DFT results

Q: What does RPBE ΔSCF on r2SCAN+rVV10 geometries give for an O atom (bonded to C and Si, and to Al of the surface; O-C 1.45 Å, O-Si 1.74 Å, O-surface Al 2.07 Å) of intact adsorbed Si(OEt)4 on bare NiAl(110) (coverage 1.08 per nm²) (remark: its lab check passed, but had no case like this; partly dissociated, with a bond stretched by over 18%)?
A: The Fermi-referenced O 1s XPS binding energy calibrated to a single measured peak is 532.47 eV.

Task: estimate the HSE06 (relaxed in HSE06) result for the F_O defect in a-In-Ga-Zn-O with a cation ratio of In:Ga:Zn = 2:2:1 (O site with Ga–O = 1.79 Å and In–O = 2.10, 2.12 Å before defect formation, EF = E_CBM, chemical potentials from ½F2 and ½O2) (remark: a learned potential made the glass; not checked against measurements; one site in one model).
Answer: ΔEf (charge +1) -0.52 eV and ΔEf (charge -1) 0.62 eV

Q: What does DFT (r2SCAN) give for Ni4LaSi (space group Cmmm, No. 65) (r2SCAN-optimized geometry with lattice parameters c < a < b)?
A: The average Fermi velocity is 3.82 ×10⁵ m/s.

Q: What does DD-r2SCAN give for Pd on Hf's site in monoclinic HfO2 (space group P21/c) (net spin 2 μB at charge +2 and 1 μB at charge +1) (remark: the host also self-traps holes; such barriers missed their lab check, and real ones can be far lower)?
A: The classical barrier for hole capture at charge state +1 (configuration-coordinate diagram) is 0.02 eV and the activation barrier for capture of a hole at charge +1, Marcus model is 0.02 eV.

Task: estimate the DFT (r2SCAN) result for an In atom (bonded to 5 O; 3.32 Å from the defect) at interstitial H (charge -1; as H on metal; nearest metals In at 1.9 Å, In at 1.9 Å, In at 2.4 Å, Zn at 2.7 Å and In at 3.0 Å) in amorphous oxide with a metal composition of In:Ga:Zn = 10:1:1 (remark: such values missed their lab check, which had only other elements; a learned potential made the glass; usually not the lowest form at this charge).
Answer: QCC C_Q for In-115 195 MHz and quadrupolar asymmetry parameter ηQ 0.58

Q: What does transition-state theory on r2SCAN+rVV10 give for the reaction AlMe3 → AlMe2* + Me* (AlMe3 = trimethylaluminium) at a full inhibitor layer of acetic acid (bound by AcOH → C2H3O2* + ½ H2; 7.4 per nm²) on clean tungsten (110) surface (surface cell area 1.48 nm², p = 10 Pa) (remark: not checked against measurements; from a constrained structure, not a true saddle; with estimated vibrations)?
A: The log10 of the first-order pre-exponential factor for reaction of the adsorbed species in s⁻¹ at 250 °C is 13.1 and the log10 of the first-order rate constant for reaction of the adsorbed species, in s⁻¹, at 250 °C is -41.7.

Task: estimate the r2SCAN-D4/SMD//B3LYP-D4 with 12 explicit outer waters result for the acid dissociation [Ni(OH)2(H2O)4]⁺ ⇌ [Ni(OH)3(H2O)3] + H⁺ in water (remark: the same calculation in ωB97M-V/SMD missed its lab check; the method's mean absolute error on like measurements is 2.6 log units).
Answer: −log Ka at 25 °C 2.5

Q: What does r2SCAN-D4//ωB97X-D3(BJ) give for the gas-phase abstraction TaF5 + SiCl3 → TaF4 + SiCl3F (remark: the same calculation in ωB97M-V missed its lab check on activation energies; a lower saddle may exist; strong spin-orbit coupling is left out)?
A: The ΔH‡ (298 K, doublet path, vs. separated reactants) is 7.4 kJ mol⁻¹.

Task: estimate the HSE06 ΔSCF on r2SCAN+rVV10 geometries result for a Cl atom (in Cl2OW; bonded to W; one of 2 alike) of reacted WOCl4 (split into Cl2OW (on Si) and 2 × Cl (on Si)) on pristine p(2×2)-reconstructed Si(100) with buckled dimers (coverage = 0.85/nm2) (remark: its lab check passed, but had no case like this; other products may be lower; less sure, as electrons probably drifted into a level that the hole pulls down).
Answer: Cl 2p3/2 BE (vs. E_vac of the adsorbate-free surface, one-point calibration to experiment) 204.34 eV

Q: What does rev-vdW-DF2//r2SCAN+rVV10 give for the reaction Zn(NH3)* + 2 F* → Zn vacancy + ZnF2(NH3)(g) at a top Zn atom (originally bonded to 5 F) on ZnF2(110) surface (surface unit cell of 1.65 nm²) (remark: not checked against measurements)?
A: The energy to desorb the etch product is 3.74 eV.

Q: What does hybrid DFT (HSE06) give for copper at the gallium position (CuGa) in β-gallium oxide (space group C2/m, No. 12) (charge -1, spin 1/2, on the Ga site with 6 O at a mean 2.00 Å, about C1 symmetry, nucleus: O with 3 Ga at 1.84 to 2.02 Å and 1 Cu at 2.21 Å, 2.21 Å from the atom with the most spin) (remark: the sign means little, as η is near 1)?
A: The CQ(¹⁷O) is 3.31 MHz and the electric field gradient asymmetry parameter is 0.98.

Q: What does DFT (r2SCAN) give for a Ga atom (bonded to 4 O; 2.61 Å from the defect) at interstitial H (charge -1; as a hydroxyl; nearest metals Ga at 2.4 Å, Zn at 2.5 Å, Ga at 2.6 Å, Zn at 2.6 Å and Zn at 3.0 Å) in amorphous InGaZnO4 of low density (5.24 g/cm³) (remark: not checked against measurements; a learned potential made the glass; metals trap two of the electrons, and in HSE06 such forms are almost never as stable as charge +1; includes a lasting rearrangement of the glass; without the cell's charged background, about 0.2 eV higher per unit of positive charge; with the core hole its sign may differ)?
A: The initial-state Ga 1s core-level shift (CLS) from the mean Ga binding energy in the defect-free film is 0.42 eV and the defect-induced initial-state shift in the Ga 1s binding energy of the same atom is 0.36 eV.

Q: What does PBEsol ΔSCF on r2SCAN+rVV10 geometries give for a C atom (bonded to 3 H and Pt, and to Ru of the surface) of intact adsorbed Pt(MeCp)Me3 on Ru(0001) with one hcp-bound O atom per four top-layer Ru atoms (2×2 periodicity) (coverage = 0.99/nm2) (remark: its lab check passed, but had no case like this; partly dissociated, with a bond stretched by over 18%)?
A: The Fermi-referenced C 1s XPS binding energy calibrated to a single measured peak is 283.79 eV.

Task: estimate the r2SCAN-D4/SMD//B3LYP-D4 with no outer waters result for the aqueous conversion of [Zr(OH)2(H2O)6]²⁺ (dodecahedral, singlet) to [Zr(OH)2(H2O)4]²⁺ (octahedral, singlet) (balanced with H2O(l)) (remark: not checked against measurements).
Answer: standard free energy change ΔG° at 25 °C -4.3 kJ mol⁻¹

Task: estimate the r2SCAN+rVV10//rev-vdW-DF2 result for an adlayer of CoCp on Si-terminated CoSi2(111) (1.12 nm² surface supercell) (remark: not checked against measurements).
Answer: mean reaction energy per adsorbate for forming the adlayer from Co(s), CH4(g) and H2(g), at 0.9 nm⁻² 4.70 eV, mean reaction energy per adsorbate for forming the adlayer from Co(s), CH4(g) and H2(g), at 1.8 nm⁻² 4.87 eV, mean reaction energy per adsorbate for forming the adlayer from Co(s), CH4(g) and H2(g), at 2.7 nm⁻² 5.01 eV and mean reaction energy per adsorbate for forming the adlayer from Co(s), CH4(g) and H2(g), at 3.6 nm⁻² 5.80 eV

Task: estimate the r2SCAN-D4//ωB97X-D3(BJ) result for gaseous AsO2I (name: iododioxoarsenic) (remark: not checked against measurements).
Answer: first vertical ionization energy 10.55 eV, adiabatic ionization energy (AIE) 10.64 eV and adiabatic EA 3.14 eV

Task: estimate the optB86b-vdW result for a parallel bilayer of Bi2Se3 on InSe sliding from AbbA BcAbC to AbbA CaBcA stacking (sites lettered from the bottom, anions in capitals, strained to a common lattice) (remark: not checked against measurements).
Answer: lattice constant a 4.083 Å, change in the vacuum-to-vacuum electric potential difference, top minus bottom 19.9 mV and switchable 2D polarization (half the absolute change in out-of-plane dipole moment per unit area) 0.088 pC/m

Q: What does transition-state theory on ωB97M-V//r2SCAN+rVV10 give for the reaction [C4H9O3P]H* + Ru(EtCp)(dmpd) → [C4H9O3P]Ru(EtCp)* + Hdmpd (Ru(EtCp)(dmpd) = (2,4-dimethylpentadienyl)(ethylcyclopentadienyl)ruthenium) at a full inhibitor layer of butylphosphonic acid (bound by BuPO3H2 + OH* → PC4H10O3* + H2O; 3.4 per nm²), less one molecule per cell, on amorphous SiO2 with 4.1 OH/nm² (surface cell area 1.45 nm², p = 10 Pa) (remark: not checked against measurements; from a constrained structure, not a true saddle; one patch of a glass that a learned potential made; the slab has a lower form; with estimated vibrations)?
A: The common logarithm of the net per-site reaction rate in s⁻¹ at 150 °C, competition from other reactions ignored is -2.3, the common logarithm of the net per-site reaction rate in s⁻¹ at 250 °C, competition from other reactions ignored is -2.2 and the common logarithm of the net per-site reaction rate in s⁻¹ at 350 °C, competition from other reactions ignored is -2.1.

Task: estimate the DFT (r2SCAN) result for In interstitial in a-Al2O3 (q = +2 e, Fermi level in mid-gap, arithmetic mean over the global-minimum sites of the cells) (remark: not checked against measurements; a learned potential made the glass).
Answer: E_sol vs. bulk In 2.34 eV and insertion energy relative to an isolated In atom -0.05 eV

Q: What does B3LYP-D4/C-PCM with 12 explicit outer waters give for the water-solvated [Ti(H2PO2)(OH)3(H2O)2] complex (octahedral, singlet, ligand bound by 1 O; ligand, in any protonation state: hypophosphite)?
A: The mean coordination bond length ⟨Ti–O_lig⟩ is 2.076 Å, the average titanium–hydroxide bond distance is 1.844 Å, the mean Ti–O(water) bond distance is 2.188 Å, the nHB donated to outer-shell waters is 5 and the no. of H-bonds accepted from outer H₂O is 5.

Q: What does ωB97X-D3(BJ) give for gaseous CuClBr (name: bromochlorocopper)?
A: The zero-point vibrational energy (ZPVE) is 0.050 eV.

Q: What does DFT (r2SCAN) give for an oxygen vacancy defect (VO) in α-alumina (N↑ − N↓ equivalent to 0 μB at q = 0 and 1 μB at q = -1) (remark: one charge is never the lowest (negative U); this method missed its lab check)?
A: The acceptor level (0/1-) above Ev is 7.08 eV and the acceptor level (0/1-) below Ec is 0.08 eV.

Q: What does RPBE//rev-vdW-DF2 give for MoO2 on the Si-precovered (16.9 atoms nm⁻²), Si-terminated tetragonal MoSi2(112) surface (1.24 nm² surface supercell) (remark: the same calculation in rev-vdW-DF2 missed its lab check on clean surfaces; the surface itself rearranges; the layer rearranges into a lower form than its reference; the layer has a lower arrangement that the search missed)?
A: The adsorption energy (negative values indicate binding) is -4.76 eV and the coverage-induced change in adsorption energy from the clean surface (positive if weaker) is 0.25 eV.

Q: What does DFT (r2SCAN) give for N_2O≡Si dangling bond near the Si(001)/Si2N2O interface (3.4 Å inside amorphous Si2N2O from interface 2, EF set at EV of Si, exchange with H2 molecules) (remark: one site in one model; not checked against measurements)?
A: The E_form(q = +1) with respect to the H-passivated site is 0.00 eV, the E_form(q = 0) with respect to the H-passivated site is 1.35 eV and the E_form(q = -1) with respect to the H-passivated site is 2.54 eV.